First-principles data

KCu4(AsO4)3 (C2/c) by r²SCAN+U → net moment 0.00 μB per atom
SrGaOsO6 (P312) by r2SCAN meta-GGA → net moment 0.00 μB per atom
MnSc2HfS6 (R3) by r2SCAN meta-GGA → net moment 0.00 μB per atom
Tl2NpCl6 (P2_1/c) by r²SCAN+rVV10 → net moment 0.33 μB per atom
GdC2 (I4/mmm) by r2SCAN meta-GGA → net moment 0.00 μB per atom
Mn3CrSe6 (R-3) by r2SCAN meta-GGA → net moment 1.50 μB per atom
RhPd2Pt5 (Fmmm) by r2SCAN meta-GGA → net moment 0.51 μB per atom
Fe3Rh4Zn (R-3m) by r2SCAN meta-GGA → net moment 1.72 μB per atom